| formula | symmetry | system | functional | remark | result | measured |
|---|---|---|---|---|---|---|
| η2-AlCu | C2/m | +3% biaxial strain in the (001) plane | WC | - | density of states within about 0.2 eV of the Fermi level 0.214 states/eV per atom | - |
| ZrWO4F2 | Pmmm | - | PET-OMAD-S (machine-learned potential) | - | volume 16 Å³ per atom | - |
| ZrTiN2 | R-3m | +2% biaxial strain in the (0001) plane | DFT (PBEsol) | - | volume 11 Å³ per atom | - |
| half-Heusler LuNiSb | F-43m, #216 | - | r2SCAN meta-GGA | - | formation energy -1.0 eV per atom | - |
| RuCo2NiSi8 | C2/m, #12 | - | PET-OMat-S (machine-learned potential) | without LO-TO splitting | highest zone-center phonon frequency 364 cm⁻¹ | - |
| Sn3Ge5S4Se4 | - | two-dimensional (2D) nanosheet, +2% in-plane biaxial strain | HSE06 hybrid DFT | doubtful | electron affinity 3.8 eV | - |
| Fe2Ni | C2/m, #12 | ε_biax = +0.5% in the (001) plane | DFT (PBEsol) | - | volume 11 Å³ per atom | - |
| cubic SrTiO3 | - | ε_biax = -1% in the (111) plane | GW (G0W0@LDA) | - | calculated band gap 3.3 eV | unstrained SrTiO3 (Pm-3m): band gap 3.2 eV (bulk) |
| BaSrTi2O6 | Pmm2, #25 | +1.5% [100] uniaxial strain | DFT (PBEsol) | doubtful | hole mass (harmonic mean over directions) 1.138 m_e | - |
| monoclinic InGaO3 | C2/m | +1.6% biaxial strain in the (001) plane, other dimensions held | DFT-LDA | doubtful | hole mass (harmonic mean over directions) 4.308 m_e | - |
| Sn3S4Se2 | - | two-dimensional (2D) nanosheet, in-plane uniaxial ε = +1.5%, ⊥ shortest lattice translation, other dimensions kept constant | DFT (PBEsol) | - | mean electron effective mass 0.36 electron masses | - |
| MgCd2Zn3Se6 | P31m, #157 | +1.2% [1-100] uniaxial strain | PET-OMAD-S+D3(BJ) (machine-learned potential) | - | energy relative to the unstrained cell 0.523 meV/atom; uniaxial stress, positive in tension 0.584 GPa | - |
| Ga3AlN2As2 | Cmm2, #35 | - | DFT-LDA | - | calculated band gap 0.0 eV | - |
| AgAuS | Cmcm, #63 | - | optB88-vdW | doubtful: it relaxed to a cell whose proportions differ from the given one's by over 8% | hole mass (harmonic mean over directions) 0.451 m_e; shear modulus (Hill average) 10.37 GPa; Young's modulus (Hill average) 29.28 GPa; Poisson's ratio (Hill average) 0.411; longitudinal speed of sound in a polycrystal 2.705 km/s | - |
| AgTlTe2 | I-4m2, #119 | - | DFT (PBEsol) | doubtful | density of states within about 0.2 eV of the Fermi level 0.357 states/eV per atom | - |
| KMgLaMoO6 | F-43m | - | PBE0@PBE | - | calculated band gap 4.5 eV | - |
| shandite Ni3Pb2S2 | - | ε_biax = +1.5% in the (0001) plane | SCAN | - | energy relative to the unstrained cell 2.497 meV/atom; mean in-plane stress, positive in tension 1.759 GPa | - |
| TiGeSi2O8 | Imm2, #44 | - | rigid-ion Morse (force field) | without LO-TO splitting | highest zone-center phonon frequency 1004 cm⁻¹ | - |
| ZrTiO4 | P-4m2, #115 | - | SevenNet-0 (machine-learned potential) | - | formation energy -3.1 eV per atom | ZrTiO4 (Pbcn): formation enthalpy -2024.1 kJ/mol (298 K) |
| V2O5 | P-1, #2 | - | PBE0 | - | calculated band gap 4.1 eV | V2O5 (orthorhombic, Pmmn): optical gap 2.2 eV (single crystal, optical absorption edge) |
| Fe2Pt3 | I4/mmm | - | DFT (PBE) | - | density 16.17 g/cm³; mean distance to the nearest neighbour 2.670 Å; lattice constant a 2.739 Å; lattice constant c 19.09 Å; mean distance from the Pt site to its 12 nearest neighbours 2.745 Å | - |
| TiNiSi4 | R-3m | +0.5% uniaxial strain along [11-20] | MACE-MPA-0 (machine-learned potential) | - | energy relative to the unstrained cell 0.141 meV/atom; uniaxial stress, positive in tension 0.624 GPa | - |
| InGaAlSb3 | P3m1 | - | PET-MAD-S 1.6 (machine-learned potential) | - | elastic constant C44 21.42 GPa; Poisson's ratio (Hill average) 0.277; Vickers hardness (empirical estimate) 3.674 GPa; longitudinal speed of sound in a polycrystal 3.920 km/s; transverse speed of sound in a polycrystal 2.177 km/s; elastic Debye temperature 229.6 K | - |
| KLaRu2O6 | Amm2, #38 | ε_biax = +1.5% in the (001) plane | DFT (PBEsol) | without LO-TO splitting | highest zone-center phonon frequency 736 cm⁻¹ | - |